Computed values

crystal	space group	case	method	remark	result
monoclinic CsPH	C2/m, No. 12	-	r2SCAN meta-GGA	-	bulk modulus K 12 GPa
Cs2RbAsF6	Fm-3m	-2.4% biaxial strain in the (110) plane	MACE-MPA-0 (machine-learned potential)	-	volume per atom 21.5 Å3/atom
MgCl2	-	freestanding sheet	HSE06 hybrid DFT	-	calculated electronic band gap 7.49 eV
Ti5Pt4Al	P4/mmm	-	r2SCAN meta-GGA	doubtful: the cell is unstable against strain in DFT	elastic stiffness coefficient c11 176.6 GPa; elastic stiffness coefficient c12 217.9 GPa; elastic stiffness coefficient c13 134.6 GPa; elastic stiffness coefficient c33 297.5 GPa; elastic stiffness coefficient c44 63.16 GPa
tetragonal Hf4Ru3Zn	P4/mmm, No. 123	-	r2SCAN meta-GGA	-	bulk modulus K 181 GPa
rhombohedral W2CoAl3	R-3m, No. 166	-	DFT (PBEsol)	-	calculated electronic band gap 0.00 eV
orthorhombic MgAg2TeSe4	Imma, No. 74	-	r2SCAN meta-GGA	-	distance from selenium to the furthest atom in its first coordination sphere 2.887 Å
MgV2O2F8	C2/m	-	rev-vdW-DF2	-	formation energy -2.99 eV atom⁻¹